Crystal  Case  Method  Remark  Work-function-corrected S 2p3/2 binding energy shift vs. S with 2 bonded O neighbours in SO2 vapour (Φ of the adsorbate-free surface added) [eV]  Initial-state S 2p3/2 binding energy shift (vs. S bound to 2 O in gaseous SO2, work function of the adsorbate-free surface added) [eV]  Relaxation contribution to the S 2p3/2 chemical shift relative to S bonded to 2 O in the free SO2 molecule, after addition of the adsorbate-free substrate's work function [eV]
bare Ru(0001)  S atom (bonded to 2 O, and to Ru of the surface) of intact adsorbed SO2, coverage 0.99 per nm²  r²SCAN ΔSCF on r²SCAN+rVV10 geometries  not checked against measurements  -5.43  -1.07  -4.36